DFT results

Formula & Case & Method & Remark & Vacuum-level shift ΔE$_{vac}$ from the unmodified surface, with the slab-interior potential as reference [eV] \\
\hline
GaN(10$\bar{1}$0) surface carrying 6.1 adsorbed fluorine atoms per nm², with no adsorbates beforehand & 0.99 nm^2 surface supercell & rev-vdW-DF2//r2SCAN+rVV10 & a rebuilt layer, which a real surface needn't reach & 1.10 \\
β-Si$_3$N$_4$(10$\bar{1}$0) bearing 4.5 NH$_2$ and 4.5 NH per nm², following the adsorption of 1.5 HCl per nm² & 1.32 nm^2 surface supercell & HSE06//r2SCAN+rVV10 & - & 0.91 \\
HF-exposed hydroxylated m-ZrO$_2$(001) (starting surface 7.5 bridging OH/nm², HF uptake 3.7 per nm²) & 1.07 nm^2 surface supercell & RPBE//r2SCAN+rVV10 & - & 0.32 \\
a rearranged form of hydroxylated tetragonal SrTiO3(001), SrO-ended, with OH that bridge two Sr and lattice OH, after adsorbing 6.6 HCl per nm² & 1.21 nm² cell & r2SCAN+rVV10 & a rebuilt layer, which a real surface needn't reach & 2.10 \\
4H-SiC(000$\bar{1}$) with a full H monolayer on the surface C atoms, after 3.1 nm⁻² of the H have been replaced by Br & 0.98 nm^2 surface supercell & rev-vdW-DF2//r2SCAN+rVV10 & on the hexagonally stacked one of this polytype's two terraces; r2SCAN+rVV10 missed its lab check on level shifts & 1.09 \\
Ge(100)-(2×1), with one H on each dimer atom, after replacing 6.3 H per nm² by Br & 1.28 nm² cell & RPBE//r2SCAN+rVV10 & r2SCAN+rVV10 missed its lab check on level shifts & 1.13 \\
initially bare hexagonal La2O3(0001), after adsorbing 3.3 HBr per nm² & 1.20 nm² cell & r2SCAN+rVV10 & a rebuilt layer, which a real surface needn't reach & 0.83 \\